Task: estimate the DFT-r2SCAN result for Ti2W3N5 (C2).
Answer: shear modulus 261 GPa and Young's modulus 634 GPa